At the HSE06 level, the Pt interstitial (Pt$_{\mathrm{i}}$) in α-quartz SiO$_2$ [P3$_2$21] (charge +1, spin 1/2, about C2 symmetry, nucleus: O with 2 Si at 1.61 to 1.62 Å, 3.28 Å from the atom with the most spin, mean of 2 alike) shows a ¹⁷O A-tensor eigenvalue of smallest magnitude of -0.36 MHz, a ¹⁷O A-tensor eigenvalue of intermediate magnitude of -0.41 MHz, an oxygen-17 hyperfine interaction tensor eigenvalue farthest from zero of -1.88 MHz and a core-polarisation term of the isotropic ¹⁷O HFCC of 0.19 MHz. According to HSE06, substitutional Ru on the Hf site (RuHf) in m-HfO$_2$ (charge -3, spin 1/2, about C1 symmetry, nucleus: O with 3 Hf at 2.02 to 2.12 Å, 2.99 Å from the atom with the most spin) (remark: this charge is never the stable one) has a ¹⁷O A-tensor eigenvalue of smallest magnitude of -8.28 MHz, a ¹⁷O A-tensor eigenvalue of intermediate magnitude of -8.48 MHz, an oxygen-17 hyperfine interaction tensor eigenvalue farthest from zero of -18.1 MHz and a core-polarisation term of the isotropic ¹⁷O HFCC of 2.29 MHz.